* perovskite SrTiO3 with 4 Sr replaced by La and 4 Ti by Al in a supercell of 8 formula units, single quasirandom supercell relaxed to zero stress, Cc, pseudocubic axes ordered a ≤ b ≤ c: DFT-PBEsol (remark: the same calculation in PBEsol on the r2SCAN+rVV10 structure missed its lab check) ion-clamped dielectric constant in the a direction 5.24, ion-clamped dielectric constant along b 5.34, clamped-ion dielectric constant in the c direction 5.34
* rutile TiO2, (101) film at +0.5% biaxial strain, space group P1, the ideal rutile cell's axes: DFT-PBEsol (remark: the same calculation in PBEsol on the r2SCAN+rVV10 structure missed its lab check; its symmetry isn't settled) ion-clamped dielectric constant in the a direction 7.17, ion-clamped dielectric constant along b 7.19, clamped-ion dielectric constant in the c direction 8.76
* Ruddlesden-Popper Ca2HfO4, (001) film at 0% biaxial strain, space group Pbca, the ideal Ruddlesden-Popper cell's axes a ≤ b: PBEsol on r2SCAN+rVV10 geometries (remark: this method missed its lab check) ion-clamped dielectric constant in the a direction 4.06, ion-clamped dielectric constant along b 4.06, clamped-ion dielectric constant in the c direction 4.00
* anatase TiO2 with 2 Ga for Ti and 1 O vacancy in 8 formula units, lowest arrangement found, stress-free, space group C2/m, the ideal anatase cell's axes a ≤ b: DFT-PBEsol (remark: the same calculation in PBEsol on the r2SCAN+rVV10 structure missed its lab check; the anatase cell is probably only metastable) ion-clamped dielectric constant in the a direction 5.75, ion-clamped dielectric constant along b 5.08, clamped-ion dielectric constant in the c direction 5.27
* anatase TiO2 with 4 Ge for Ti in 8 formula units, one quasi-random cell, stress-free, space group P2221, the ideal anatase cell's axes a ≤ b: PBEsol on r2SCAN+rVV10 geometries (remark: this method missed its lab check) ion-clamped dielectric constant in the a direction 5.32, ion-clamped dielectric constant along b 5.32, clamped-ion dielectric constant in the c direction 5.22
* rutile-phase TiO2 containing 1 Zn and 2 Ta in place of Ti atoms per 8 formula units, lowest arrangement found, stress-free, space group Immm, the ideal rutile cell's axes a ≤ b: DFT (LDA) (remark: the same calculation in PBEsol on the r2SCAN+rVV10 structure missed its lab check) ion-clamped dielectric constant in the a direction 6.72, ion-clamped dielectric constant along b 6.72, clamped-ion dielectric constant in the c direction 7.45
* SrTiO3 in its perovskite form, (110) film clamped to the lattice of CaRuO3, space group Imm2, pseudocubic axes a ≤ b: PBEsol on r2SCAN+rVV10 geometries (remark: this method missed its lab check) ion-clamped dielectric constant in the a direction 6.32, ion-clamped dielectric constant along b 6.32, clamped-ion dielectric constant in the c direction 6.32
* rutile cell of 8 TiO2 formula units with 1 Ti replaced with Dy and 1 H inserted interstitially, lowest-energy config. found, stress = 0, SG P1, ideal rutile axes, a ≤ b: PBEsol on r2SCAN+rVV10 geometries (remark: this method missed its lab check) ion-clamped dielectric constant in the a direction 6.22, ion-clamped dielectric constant along b 6.26, clamped-ion dielectric constant in the c direction 7.06
* zirconium-alloyed rutile TiO2 containing 1 Zr in place of Ti per 8 formula units, stress-free, space group C2/m, the ideal rutile cell's axes a ≤ b: r2SCAN+rVV10 (remark: not checked against measurements; from finite fields, so perhaps 2-3% low) ion-clamped dielectric constant in the a direction 5.92, ion-clamped dielectric constant along b 5.92, clamped-ion dielectric constant in the c direction 7.10
* rutile TiO2 with 1 Ca for Ti and 2 interstitial H in 8 formula units, lowest arrangement found, stress-free, space group Cm, the ideal rutile cell's axes a ≤ b: PBEsol on r2SCAN+rVV10 geometries (remark: this method missed its lab check) ion-clamped dielectric constant in the a direction 6.00, ion-clamped dielectric constant along b 6.33, clamped-ion dielectric constant in the c direction 6.57
* rutile TiO2 with 1 Mg for Ti and 2 Ta for Ti in 16 formula units, lowest arrangement found, stress-free, space group Cm, the ideal rutile cell's axes a ≤ b: PBEsol on r2SCAN+rVV10 geometries (remark: this method missed its lab check; the rutile cell can't hold a distortion that may lower it) ion-clamped dielectric constant in the a direction 6.76, ion-clamped dielectric constant along b 6.76, clamped-ion dielectric constant in the c direction 8.02
* anatase TiO2 with 1 Ti replaced by Ge in a supercell of 16 formula units, relaxed to zero stress, P-4m2 symmetry, referred to the ideal anatase cell with a ≤ b: DFT (LDA) (remark: the same calculation in PBEsol on the r2SCAN+rVV10 structure missed its lab check) ion-clamped dielectric constant in the a direction 6.67, ion-clamped dielectric constant along b 6.67, clamped-ion dielectric constant in the c direction 6.16
* rutile TiO2 with 2 Y for Ti and 1 O vacancy in 8 formula units, lowest arrangement found, (110) film clamped to the lattice of IrO2, space group P1, the ideal rutile cell's axes a ≤ b: DFT (LDA) (remark: the same calculation in PBEsol on the r2SCAN+rVV10 structure missed its lab check; the rutile cell is partly reconstructed; for one orientation of the dopants) ion-clamped dielectric constant in the a direction 5.50, ion-clamped dielectric constant along b 5.95, clamped-ion dielectric constant in the c direction 6.20
* rutile-phase TiO2 containing 1 Y and 1 P in place of Ti atoms per 8 formula units, lowest-energy config. found, stress = 0, SG P1, ideal rutile axes, a ≤ b: DFT (LDA) (remark: the same calculation in PBEsol on the r2SCAN+rVV10 structure missed its lab check) ion-clamped dielectric constant in the a direction 5.61, ion-clamped dielectric constant along b 5.86, clamped-ion dielectric constant in the c direction 6.49
* rutile-structured TiO2 with Sc-for-Ti and Cl-for-O substitutions (2 and 2, respectively, per 8-f.u. supercell), lowest arrangement found, stress-free, space group Imma, the ideal rutile cell's axes a ≤ b: DFT-PBEsol (remark: the same calculation in PBEsol on the r2SCAN+rVV10 structure missed its lab check; its symmetry isn't settled) ion-clamped dielectric constant in the a direction 6.21, ion-clamped dielectric constant along b 6.21, clamped-ion dielectric constant in the c direction 6.97
* rock-salt MgO with 2 Be for Mg in 16 formula units, lowest arrangement found, stress-free, space group Cc, pseudocubic axes a ≤ b ≤ c: PBEsol on r2SCAN+rVV10 geometries (remark: this method missed its lab check) ion-clamped dielectric constant in the a direction 3.19, ion-clamped dielectric constant along b 3.19, clamped-ion dielectric constant in the c direction 3.16